* perovskite KTO: LDA (remark: doubtful) direction-averaged hole mass mh (harmonic mean) 1.465 m_e
* indium scandium aluminum nitride (In2ScAlN4) [P3m1]: PBE direction-averaged hole mass mh (harmonic mean) 0.417 m_e, Hill-averaged shear modulus GH 56.59 GPa, Hill Young's modulus EH 149.5 GPa, C11 221.3 GPa, C12 101.7 GPa
* cinnabar-type HgO [P3121]: LDA direction-averaged hole mass mh (harmonic mean) 0.978 m_e
* cubic BTO: PBEsol (remark: doubtful) direction-averaged hole mass mh (harmonic mean) 1.097 m_e
* Li2CdSiTe4 [I-4]: PW91 direction-averaged hole mass mh (harmonic mean) 0.432 m_e
* Hf2Ge3O10 [C2/m]: PBEsol (remark: doubtful) direction-averaged hole mass mh (harmonic mean) 1.115 m_e
* indium gallium aluminum oxide (In2GaAlO6) [R3], +1.6% biaxial strain in the (0001) plane, other dimensions held: WC (remark: doubtful) direction-averaged hole mass mh (harmonic mean) 2.167 m_e
* PbZn3S4 [R3m]: PBE direction-averaged hole mass mh (harmonic mean) 0.997 m_e